According to HSE06, SnAcSbO$_6$ in P-31c has a theoretical smallest direct band-gap energy E$_g$,dir of 4.85 eV, a theoretical band gap with SOC of 4.73 eV and a theoretical lowest direct bandgap including spin-orbit interaction of 4.73 eV.
At the r2SCAN+rVV10 level, Bi$_2$ZnY$_5$ in Pnma shows a mean atomic volume of 28.2 A^3/atom.
At the r2SCAN level, HfRhBa$_2$O$_6$ in Fm-3m shows a C$_{11}$ of 318 GPa, a C$_{12}$ of 103 GPa and a C$_{44}$ of 90.2 GPa.
According to r2SCAN, MgScY$_2$ in P4mm has a mean atomic volume of 28.5 A^3/atom.
At the r2SCAN level, AmCu$_2$NaF$_8$ in I422 shows a hull distance of 0.0 meV/atom, a cohesive energy of 4.29 eV per atom, a ρ of 5.89 g/cm^3 and a DFT+SOC formation energy of -2.773 eV per atom.
According to r2SCAN shifted to the HSE06 gap, ordered Rb$_{0.5}$K$_{0.5}$NaO in P-3m1 has a static index of refraction (electronic only) of 1.71, an ε$_∞$ of 2.91, a real refractive index (589 nm) of 1.76, a long-wavelength refractive-index anisotropy of 0.118, a 589 nm birefringence of 0.146 and an Abbe number V$_d$ of 17.
According to r2SCAN, Pt$_2$ScGe in Cmcm (remark: metallic, and in good metals electrons carry most of the heat) has a bulk-to-shear modulus ratio of 2.74, a P-wave velocity V$_P$ of 4.48 km/s, a S-wave velocity V$_S$ of 2.22 km/s, a mean acoustic wave velocity of 2.49 km/s, a characteristic Debye temperature Θ of 290 K and a lower limit of lattice thermal conductivity of 0.76 W/(m·K).
At the r2SCAN level, GaCuFrF$_6$ in Imma shows a V$_{zz}$ at the Fr nucleus of 8.75 ×10²¹ V/m², a (V$_{xx}$ − V$_{yy}$)/V$_{zz}$ at the Fr site of 0.18, a V$_{zz}$ at the Cu nucleus of 28.0 ×10²¹ V/m², a (V$_{xx}$ − V$_{yy}$)/V$_{zz}$ at the Cu site of 0.00, an absolute value of eQV_zz/h at the copper nucleus of 149 MHz and a highest NQR transition frequency for Cu of 74.5 MHz.
According to r2SCAN, Al$_9$Ir$_2$ in P2$_1$/c has a C$_{11}$ of 249 GPa, a C$_{12}$ of 77.0 GPa, a C$_{13}$ of 51.5 GPa, a C$_{22}$ of 249 GPa, a C$_{23}$ of 68.4 GPa and a C$_{33}$ of 231 GPa.
According to r2SCAN, AuCaSrSi$_3$ in Fmmm has a V$_{zz}$ at the Sr nucleus of -1.33 ×10²¹ V/m², a (V$_{xx}$ − V$_{yy}$)/V$_{zz}$ at the Sr site of 0.96, an absolute value of eQV_zz/h at the strontium nucleus of 9.84 MHz, a highest NQR transition frequency for Sr of 1.51 MHz, a V$_{zz}$ at the Ca nucleus of 0.42 ×10²¹ V/m² and a (V$_{xx}$ − V$_{yy}$)/V$_{zz}$ at the Ca site of 0.52.
At the r2SCAN+rVV10 level, C$_8$H$_2$O$_4$Br$_4$ in C2/m shows an electron DOS effective mass of 8.1 m_e, an effective conduction band density of states (300 K) of 5.8e+20 cm⁻³, an energy difference between the first and second conduction bands of 0.00 eV, a hole effective mass of 3.9 m_e, a valence-band density-of-states effective mass of 4.0 m_e and an effective valence band density of states (300 K) of 2e+20 cm⁻³.
At the r2SCAN+U level, FeLaO$_3$ in Imma shows a V$_{zz}$ at the La nucleus of -11.6 ×10²¹ V/m², a (V$_{xx}$ − V$_{yy}$)/V$_{zz}$ at the La site of 0.69, an absolute value of eQV_zz/h at the lanthanum nucleus of 57.6 MHz, a highest NQR transition frequency for La of 11.7 MHz, a V$_{zz}$ at the Fe nucleus of -1.02 ×10²¹ V/m² and a (V$_{xx}$ − V$_{yy}$)/V$_{zz}$ at the Fe site of 0.20.